Relaxed structures from a DFT study of a single Al adatom at a B step (with a triangular microfacet), with Ag in every second site of its edge, of Al(111)

They can include metastable forms and reference structures, such as a clean host or a free molecule. Learned potentials proposed many of the starting structures, and made any amorphous part.

A clean slab (Ag2Al94), relaxed in r2SCAN+rVV10 with the first 48 atoms held:
96
Lattice="11.284 0 0 0 13.2317 0 0 0 25.3" pbc="T T F"
Al 0 4.811 2
Al 2.821 4.811 2
Al 5.642 4.811 2
Al 8.463 4.811 2
Al 1.411 7.217 2.425
Al 4.231 7.217 2.425
Al 7.053 7.217 2.425
Al 9.874 7.217 2.425
Al 0 9.623 2.851
Al 2.821 9.623 2.851
Al 5.642 9.623 2.851
Al 8.463 9.623 2.851
Al 1.411 12.029 3.276
Al 4.231 12.029 3.276
Al 7.053 12.029 3.276
Al 9.874 12.029 3.276
Al 0 1.203 3.701
Al 2.821 1.203 3.701
Al 5.642 1.203 3.701
Al 8.463 1.203 3.701
Al 1.411 3.609 4.126
Al 4.231 3.609 4.126
Al 7.053 3.609 4.126
Al 9.874 3.609 4.126
Al 0 6.014 4.552
Al 2.821 6.014 4.552
Al 5.642 6.014 4.552
Al 8.463 6.014 4.552
Al 1.411 8.42 4.977
Al 4.231 8.42 4.977
Al 7.053 8.42 4.977
Al 9.874 8.42 4.977
Al 0 10.826 5.402
Al 2.821 10.826 5.402
Al 5.642 10.826 5.402
Al 8.463 10.826 5.402
Al 1.411 0 5.828
Al 4.231 0 5.828
Al 7.053 0 5.828
Al 9.874 0 5.828
Al 0 2.406 6.253
Al 2.821 2.406 6.253
Al 5.642 2.406 6.253
Al 8.463 2.406 6.253
Al 1.411 4.811 6.678
Al 4.231 4.811 6.678
Al 7.053 4.811 6.678
Al 9.874 4.811 6.678
Al 0.003 7.226 7.152
Al 2.818 7.226 7.152
Al 5.645 7.226 7.152
Al 8.46 7.226 7.152
Al 1.411 9.611 7.555
Al 4.231 9.608 7.559
Al 7.053 9.611 7.555
Al 9.874 9.608 7.559
Al 0.002 12.037 7.938
Al 2.819 12.037 7.938
Al 5.644 12.037 7.938
Al 8.461 12.037 7.938
Al 1.411 1.228 8.382
Al 4.231 1.226 8.377
Al 7.053 1.228 8.382
Al 9.874 1.226 8.377
Al 0 3.628 8.81
Al 2.821 3.628 8.81
Al 5.642 3.628 8.81
Al 8.463 3.628 8.81
Al 1.411 6.008 9.24
Al 4.231 6.01 9.205
Al 7.053 6.008 9.24
Al 9.874 6.01 9.205
Al 0.003 8.451 9.817
Al 2.818 8.451 9.817
Al 5.645 8.451 9.817
Al 8.46 8.451 9.817
Al 1.411 10.842 10.109
Al 4.231 10.845 10.097
Al 7.053 10.842 10.109
Al 9.874 10.845 10.097
Al 0.002 0.003 10.508
Al 2.82 0.003 10.508
Al 5.644 0.003 10.508
Al 8.462 0.003 10.508
Al 1.411 2.369 10.965
Al 4.231 2.372 10.96
Al 7.053 2.369 10.965
Al 9.874 2.372 10.96
Al 0.013 4.727 11.377
Al 2.808 4.727 11.377
Al 5.655 4.727 11.377
Al 8.45 4.727 11.377
Ag 4.231 7.003 11.721
Ag 9.874 7.003 11.721
Al 1.411 7.068 11.8
Al 7.053 7.068 11.8

A clean slab (Ag2Al94), relaxed in PBEsol with the first 48 atoms held:
96
Lattice="11.3542 0 0 0 13.314 0 0 0 25.4574" pbc="T T F"
Al 0 4.841 2.012
Al 2.839 4.841 2.012
Al 5.677 4.841 2.012
Al 8.516 4.841 2.012
Al 1.419 7.262 2.44
Al 4.258 7.262 2.44
Al 7.096 7.262 2.44
Al 9.935 7.262 2.44
Al 0 9.683 2.868
Al 2.839 9.683 2.868
Al 5.677 9.683 2.868
Al 8.516 9.683 2.868
Al 1.419 12.104 3.296
Al 4.258 12.104 3.296
Al 7.096 12.104 3.296
Al 9.935 12.104 3.296
Al 0 1.21 3.724
Al 2.839 1.21 3.724
Al 5.677 1.21 3.724
Al 8.516 1.21 3.724
Al 1.419 3.631 4.152
Al 4.258 3.631 4.152
Al 7.096 3.631 4.152
Al 9.935 3.631 4.152
Al 0 6.052 4.58
Al 2.839 6.052 4.58
Al 5.677 6.052 4.58
Al 8.516 6.052 4.58
Al 1.419 8.473 5.008
Al 4.258 8.473 5.008
Al 7.096 8.473 5.008
Al 9.935 8.473 5.008
Al 0 10.893 5.436
Al 2.839 10.893 5.436
Al 5.677 10.893 5.436
Al 8.516 10.893 5.436
Al 1.419 0 5.864
Al 4.258 0 5.864
Al 7.096 0 5.864
Al 9.935 0 5.864
Al 0 2.421 6.292
Al 2.839 2.421 6.292
Al 5.677 2.421 6.292
Al 8.516 2.421 6.292
Al 1.419 4.841 6.72
Al 4.258 4.841 6.72
Al 7.096 4.841 6.72
Al 9.935 4.841 6.72
Al 0.002 7.279 7.191
Al 2.836 7.279 7.191
Al 5.679 7.279 7.191
Al 8.513 7.279 7.191
Al 1.419 9.674 7.6
Al 4.258 9.669 7.607
Al 7.096 9.674 7.6
Al 9.935 9.669 7.607
Al 0.002 12.119 7.983
Al 2.837 12.119 7.983
Al 5.679 12.119 7.983
Al 8.514 12.119 7.983
Al 1.419 1.246 8.432
Al 4.258 1.245 8.427
Al 7.096 1.246 8.432
Al 9.935 1.245 8.427
Al 0 3.66 8.863
Al 2.839 3.66 8.863
Al 5.677 3.66 8.863
Al 8.516 3.66 8.863
Al 4.258 6.056 9.247
Al 9.935 6.056 9.247
Al 1.419 6.057 9.283
Al 7.096 6.057 9.283
Al 0.002 8.523 9.885
Al 2.837 8.523 9.885
Al 5.679 8.523 9.885
Al 8.514 8.523 9.885
Al 1.419 10.924 10.169
Al 4.258 10.929 10.157
Al 7.096 10.924 10.169
Al 9.935 10.929 10.157
Al 0.001 0.022 10.568
Al 2.838 0.022 10.568
Al 5.678 0.022 10.568
Al 8.515 0.022 10.568
Al 1.419 2.398 11.035
Al 4.258 2.406 11.029
Al 7.096 2.398 11.035
Al 9.935 2.406 11.029
Al 0.013 4.774 11.44
Al 2.825 4.774 11.44
Al 5.69 4.774 11.44
Al 8.502 4.774 11.44
Ag 4.258 7.043 11.74
Ag 9.935 7.043 11.74
Al 1.419 7.121 11.854
Al 7.096 7.121 11.854

A clean slab (Ag2Al94), relaxed in RPBE with the first 48 atoms held:
96
Lattice="11.4993 0 0 0 13.4841 0 0 0 25.7827" pbc="T T F"
Al 0 4.903 2.038
Al 2.875 4.903 2.038
Al 5.75 4.903 2.038
Al 8.625 4.903 2.038
Al 1.437 7.355 2.472
Al 4.312 7.355 2.472
Al 7.187 7.355 2.472
Al 10.062 7.355 2.472
Al 0 9.807 2.905
Al 2.875 9.807 2.905
Al 5.75 9.807 2.905
Al 8.625 9.807 2.905
Al 1.437 12.258 3.338
Al 4.312 12.258 3.338
Al 7.187 12.258 3.338
Al 10.062 12.258 3.338
Al 0 1.226 3.772
Al 2.875 1.226 3.772
Al 5.75 1.226 3.772
Al 8.625 1.226 3.772
Al 1.437 3.677 4.205
Al 4.312 3.677 4.205
Al 7.187 3.677 4.205
Al 10.062 3.677 4.205
Al 0 6.129 4.638
Al 2.875 6.129 4.638
Al 5.75 6.129 4.638
Al 8.625 6.129 4.638
Al 1.437 8.581 5.072
Al 4.312 8.581 5.072
Al 7.187 8.581 5.072
Al 10.062 8.581 5.072
Al 0 11.033 5.505
Al 2.875 11.033 5.505
Al 5.75 11.033 5.505
Al 8.625 11.033 5.505
Al 1.437 0 5.939
Al 4.312 0 5.939
Al 7.187 0 5.939
Al 10.062 0 5.939
Al 0 2.452 6.372
Al 2.875 2.452 6.372
Al 5.75 2.452 6.372
Al 8.625 2.452 6.372
Al 1.437 4.903 6.806
Al 4.312 4.903 6.806
Al 7.187 4.903 6.806
Al 10.062 4.903 6.806
Al 0.001 7.369 7.283
Al 2.874 7.369 7.283
Al 5.751 7.369 7.283
Al 8.623 7.369 7.283
Al 1.437 9.792 7.692
Al 4.312 9.79 7.694
Al 7.187 9.792 7.692
Al 10.062 9.79 7.694
Al 0.002 12.275 8.075
Al 2.873 12.275 8.075
Al 5.752 12.275 8.075
Al 8.622 12.275 8.075
Al 1.437 1.266 8.536
Al 4.312 1.264 8.53
Al 7.187 1.266 8.536
Al 10.062 1.264 8.53
Al 2.876 3.711 8.972
Al 5.748 3.711 8.972
Al 8.626 3.711 8.972
Al 11.498 3.711 8.972
Al 1.437 6.137 9.407
Al 4.312 6.145 9.383
Al 7.187 6.137 9.407
Al 10.062 6.145 9.383
Al 0.001 8.632 10.013
Al 2.874 8.632 10.013
Al 5.75 8.632 10.013
Al 8.624 8.632 10.013
Al 1.437 11.068 10.281
Al 4.312 11.071 10.269
Al 7.187 11.068 10.281
Al 10.062 11.071 10.269
Al 0.001 0.023 10.695
Al 2.874 0.023 10.695
Al 5.751 0.023 10.695
Al 8.623 0.023 10.695
Al 1.437 2.425 11.17
Al 4.312 2.431 11.167
Al 7.187 2.425 11.17
Al 10.062 2.431 11.167
Al 0.012 4.823 11.582
Al 2.863 4.823 11.582
Al 5.761 4.823 11.582
Al 8.613 4.823 11.582
Ag 4.312 7.15 12
Ag 10.062 7.15 12
Al 1.437 7.195 12.011
Al 7.187 7.195 12.011
